First-principles data

With DFT (PBEsol), we obtain for Nb₂Ni₃Pt (#5) a longitudinal sound velocity vl (polycrystalline) of 5.428 km s⁻¹, an isotropic aggregate VS of 2.617 km s⁻¹ and a θD^el of 368.4 K.

With DFT (r2SCAN), we obtain for CsGaBr₃ (#12) a frequency of the lowest Γ-point optical mode (negative values denote imaginary frequencies) of 28.19 1/cm, a mean clamped-ion dielectric constant of 2.850 and a directionally averaged long-wavelength refractive index of 1.688.

Calculations on Ca₂AuP (#225) with DFT (r2SCAN) yield a mh* (harmonic average over directions) of 0.109 m₀, a Hill-averaged shear modulus GH of 33.48 GPa, a polycrystalline Young's modulus (Hill) of 84.52 GPa, an elastic constant C11 of 135.8 GPa and an elastic constant C12 of 20.89 GPa.

With PBE0-1/3, we obtain for AsPO₂F₆ (#2) a calculated bandgap energy of 8.93 eV.

With DFT (r2SCAN), we obtain for LiAsF₆ (#12) a density ρ of 3.335 g/cm3, a ⟨dNN⟩ of 1.771 Å, a lattice parameter along the a axis of 8.838 Å, a b-axis length of 5.296 Å, a c of 5.078 Å and a β (conventional cell) of 124.9 degrees.

With DFT-LDA, we obtain for MgZn₂STeSe (#5) a mh* (harmonic average over directions) of 0.332 m₀ and an energy of mixing ΔE_mix (reference states: MgZn₂SSe₂ and MgZn₂STe₂, both in space group Imm2) of 6.56 meV/atom.

Calculations on LiMg₃Zn₆Al₂ (#160) with DFT (r2SCAN) yield a near-Fermi-level density of states (DOS, window half-width ≈ 0.4 eV) of 0.267 states/eV per atom, a maximum phonon frequency at Γ (simulation cell) of 369.4 1/cm and an energy of mixing ΔE_mix (reference states: Mg₂Zn₃Al and Li₂Zn₃Al, both in space group R-3m) of -9.694 meV/atom.

With DFT (PBEsol), we obtain for CuAlSTe (#9) (under biaxial strain of +2% in the (001) plane) (remark: without LO-TO splitting) a highest Γ-point phonon frequency of 402 1/cm.

Calculations on ilmenite-type MnNiO₃ (#148) (under biaxial strain of -3% in the (0001) plane) with r²SCAN+SOC yield a magnetization M of 0.20 μB per atom. Experiment gives unstrained MnNiO3 (R-3) a saturation moment per atom of 0.152 μB (0 K).

With RPA@PBEsol, we obtain for TiNiCo4 (F-43m) (remark: doubtful: it includes the strain energy of another functional's geometry) a ΔHf of -0.07 eV/atom.

Calculations on ordered CdS₀.₂₅Se₀.₂₅Te₀.₅ (#160) (+1% (0001) biaxial strain, out-of-plane dimension fixed) with DSH+SOC yield a calculated bandgap energy of 0.92 eV.

Calculations on ordered Ca₀.₅Sr₀.₅SbAs (#6) with hybrid DFT (HSE06) yield a near-Fermi-level density of states (DOS, window half-width ≈ 0.2 eV) of 0.254 states/eV per atom.